DFT results

diiron nitride (#2) by DFT (r2SCAN) -> computed energy gap 0.00 eV
KAuZn3 (#107) by DFT (r2SCAN) -> net magnetization 0.00 μB/atom
CsRb2 (#194), wavelength: 633, thickness: 10 by r2SCAN, for the best-conducting or the mean polarisation -> energy ħω_pl of the lowest plasma resonance (highest-conductivity or mean polarisation) 3.21 eV
Li6CaCd2O6 (#148) by DFT (r2SCAN) -> ρ 4.38 g/cm³, decomposition energy ΔE_d (compound minus competing phases) 9 meV atom⁻¹, cohesive energy 4.00 eV per atom
lithium dititanate (#37) by r2SCAN, of the electrons alone, at long wavelengths -> refractive index 1.786, optical anisotropy Δn 0.052
Cs2AgGeBr4Cl2 (I4/mmm) by DFT (r2SCAN) -> α²F-weighted log-average phonon energy from r2SCAN 5.4 meV, London magnetic penetration depth of the defect-free crystal from r2SCAN 138 nm, ξ_clean (r²SCAN) 42 nm, relative width of the superconducting gap distribution on the Fermi surface (r2SCAN functional) 29 %, r2SCAN product λ⟨ω²⟩ of EPC constant and mean square phonon frequency 81 meV²
CsGaS2-mC16 (C2/c) by r2SCAN, of the electrons alone, at long wavelengths -> optical anisotropy Δn 0.224, refractive index 1.915
Lu2SiBr2 (#164) by HSE06+D3 -> atomic volume 26.3 A^3/atom